compound & case & theory & remark & tilt of the tails from the surface normal [degrees] \\
\hline
bare α-Al2O3(0001) & ordered monolayer of the thiol C6H6S (R-SH → RS* + H*, R = phenyl, H* on a surface anion), 2.56 molecules per nm², 1 per cell & rev-vdW-DF2 & this kind of calculation missed its lab check; such tilts were far too large & 80 \\
(110) face of bare tungsten & ordered monolayer of the alcohol C4H10O (R-OH → RO* + ½ H2, R = butyl), 3.54 molecules per nm², 1 per cell & rev-vdW-DF2 & this kind of calculation missed its lab check; such tilts were far too large & 66 \\